We ran r2SCAN+rVV10 on orthorhombic niobium pentoxide (Nb<sub>2</sub>O<sub>5</sub>) (space group Pmmn) and found that its E<sub>f</sub> is -2.90 eV/atom. In the lab, Nb2O5 (phase not stated) shows a formation enthalpy of -1940 kJ/mol (298 K).

When the (001) surface plane of monoclinic GaAlO<sub>3</sub> (11.0 Å film) is calculated with PBE+D3, the electron affinity χ is 5.19 eV.

When Cd substituting for In (site 4 of 4) in a sheet of In4Se3S (12.5% Cd) is calculated with DFT (r2SCAN) (remark: doubtful), the electron affinity χ is 6.06 eV.

When ZrPtSi2 (space group Pmc21) is calculated with DFT-PBEsol, the DOS within ~0.2 eV of E<sub>F</sub> is 0.501 states/eV per atom.

We ran revPBE on Cu<sub>i</sub><sup>×</sup> in rhombohedral NaSbTe<sub>2</sub> (space group R-3m) (28-atom cell) (remark: doubtful) and found that its cell spin magnetic moment is 0.388 Bohr magnetons and its maximum local spin moment is 0.025 Bohr magnetons.

When F substituting for O in BaReO3 (space group Pm-3m) (1 in 24) is calculated with DFT (r2SCAN), the DOS within ~0.4 eV of E<sub>F</sub> is 0.548 states/eV per atom.

When hexagonal RbVCl<sub>3</sub> (space group P6<sub>3</sub>/mmc) is calculated with DFT-PBE, the maximum local spin moment is 2.605 Bohr magnetons. When it is measured, the ordered moment is 2.3 μB (for V, extrapolated to 0 K).

When the (110) surface plane of cubic carbon (C) (space group Fd-3m) (7.5 Å film, hydrogen-capped) is calculated with DFT (LDA), the electron affinity χ is 0.65 eV.

When B2 ruthenium aluminide (space group Pm-3m) is calculated with PET-OMAD-S (machine-learned potential), the B<sub>0</sub> is 205 GPa. Experimentally, RuAl (Pm-3m) has a bulk modulus of 208 GPa.

We ran DFT-PBEsol on the (11-20) surface plane of hexagonal NaAuSe (space group P6<sub>3</sub>/mmc) (4.4 Å film) and found that its VBM depth below vacuum is 3.62 eV.

We ran revTPSS on a neutral Al vacancy (site 1 of 4) in InAl4Sb5 (space group Cm) (30-atom cell) and found that its maximum local spin moment is 0.097 Bohr magnetons.

When rhombohedral Na<sub>4</sub>BiSb<sub>3</sub>Se<sub>8</sub> (space group R-3m) is calculated with DFT-PBE, the density ρ is 5.071 g/cm³, the mean NN distance is 2.951 Å, the cell length a is 8.420 Å, the lattice parameter c is 20.77 Å, the mean interatomic distance between bismuth and its 6 nearest neighbouring atoms is 2.966 Å and the mean interatomic distance between antimony and its 6 nearest neighbouring atoms is 2.918 Å.